Computed values

Ag3In4Sn in P3m1, no. 156, neutral indium antisite on the tin site, supercell size: 32 atoms, reference: pure elements by GGA-PBEsol → formation energy -0.05 eV
KScO2 in P63/mmc by MACE-MPA-0 (machine-learned potential) → volume 14.2 Å³/atom
FeCu2Al4 in R-3m, no. 166, (0001) facet, film 13.2 angstroms in thickness by r²SCAN → net magnetic moment 0.14 μB/atom
Mg2HgZn3S6 in Cm, no. 8, antimony-for-zinc substitution (site 3 of 3), 1 out of 9 by HSE → computed gap between filled and empty levels 1.054 eV, net spin moment of the cell 1 μB, largest spin moment on one atom 0.517 μB
CuP4 in P21/c, no. 14, (010) facet, film 4.8 angstroms in thickness by HSE → density of states within about 0.2 eV of the Fermi level 0.293 states/eV per atom
Nb8V2Mo, (100) slab, ≈8-Å-thick layer with the outermost V substituted by Ti, indices in the ordered crystal's lattice basis by GGA-PBEsol → work function 3.67 eV
FeCo4, (0001) slab, roughly 8 Å in thickness, a {111} face of the cubic parent, outermost cobalt substituted with nickel by r²SCAN → density of states within about 0.2 eV of the Fermi level 0.880 states/eV per atom, spin polarisation near the Fermi level -61.96 %, largest spin moment on one atom 2.893 μB
Sc4Ru2ZnGa in R-3m, no. 166, tin-for-zinc substitution, 1 out of 4 by SG4 (remark: doubtful: it includes the strain energy of another functional's geometry) → substitution energy -0.49 eV